Computed values

a-InGaZnO₄ model prepared by cooling at 3 K/ps, O atom (bonded to 1 In, 1 Ga and 1 Zn; 3.06 Å from the defect) at interstitial H (charge -1; as a hydroxyl; nearest metals Zn at 2.3 Å, Ga at 2.3 Å, In at 2.5 Å, Ga at 2.8 Å and In at 2.8 Å) by LAK on r²SCAN geometries (remark: such values missed their lab check; a learned potential made the glass; it may ionize in a larger cell; metals trap two of the electrons, and in HSE06 such forms are almost never as stable as charge +1) => ¹⁷O QCC (C_Q) 5.10 MHz